Simulation summary

GGA-PBEsol predicts that the point defect Ti$_{Sn}$ in cubic perovskite barium stannate (1 in 8) has a ΔE$_{sub}$ of -4.6 eV.
GGA-PBE gives a film with its surfaces parallel to the (111) planes of AuAg$_3$ (about 10 Å thick, with Cd for the outermost Ag) an average nearest-neighbour interatomic distance of 2.929 Å, a distance between the outermost atomic planes of 7.683 Å and a first-neighbor distance from a substitutional site to the film's host atoms of 2.935 Å.